Simulation summary

Task: estimate the r²SCAN with semicore states result for an O atom (bonded to 1 In, 1 Ga and 2 Zn at 1.88 to 2.44 Å) in non-crystalline InGaZnO₄ (quenched structure 7, no defects) (remark: such values missed their lab check; a learned potential made the glass; the sign means little, as η is near 1).
Answer: NQCC C_Q for ¹⁷O -2.14 MHz